- HfZr2Ir2CuAl3 (space group Amm2): r²SCAN width of hyperbolic range 0.38 eV, mean interband ε2 from 800 to 2500 nm 34
- Y4Rh3Pd (space group P4/mmm): r²SCAN width of hyperbolic range 0.00 eV, mean interband ε2 from 800 to 2500 nm 32
- YCuGa5 (space group P4/mmm): r²SCAN width of hyperbolic range 0.00 eV, mean interband ε2 from 800 to 2500 nm 48
- Pd7GaP2 (space group I4/mmm): r²SCAN width of hyperbolic range 0.00 eV, mean interband ε2 from 800 to 2500 nm 31
- MgMnRu2 (space group P4/mmm): r²SCAN width of hyperbolic range 0.00 eV, mean interband ε2 from 800 to 2500 nm 42
- TiRh5Zn2 (space group I4/mmm): r²SCAN width of hyperbolic range 0.00 eV, mean interband ε2 from 800 to 2500 nm 60
- SrNiAs (space group I4_1md): r²SCAN width of hyperbolic range 0.00 eV, mean interband ε2 from 800 to 2500 nm 14
- La2IrZn3 (space group Cm): r²SCAN width of hyperbolic range 0.00 eV, mean interband ε2 from 800 to 2500 nm 47
- Zr6PdPt (space group I4/mmm): r²SCAN width of hyperbolic range 0.00 eV, mean interband ε2 from 800 to 2500 nm 54
- Ca6Ag5Sn (space group Immm): r²SCAN width of hyperbolic range 0.00 eV, mean interband ε2 from 800 to 2500 nm 30
- Ta2NbB4 (space group Immm): r²SCAN width of hyperbolic range 0.00 eV, mean interband ε2 from 800 to 2500 nm 33
- Mg2InSn3 (space group P4/mmm): r²SCAN width of hyperbolic range 0.00 eV, mean interband ε2 from 800 to 2500 nm 63
- BaAg4Ge2 (space group Cmmm): r²SCAN width of hyperbolic range 0.00 eV, mean interband ε2 from 800 to 2500 nm 26
- LaNiCu4 (space group P-6m2): r²SCAN width of hyperbolic range 0.00 eV, mean interband ε2 from 800 to 2500 nm 52
- ZrTiCu (space group P4/mmm): r²SCAN width of hyperbolic range 0.00 eV, mean interband ε2 from 800 to 2500 nm 47
- Mg4NiGa (space group C2/c): r²SCAN width of hyperbolic range 0.00 eV, mean interband ε2 from 800 to 2500 nm 61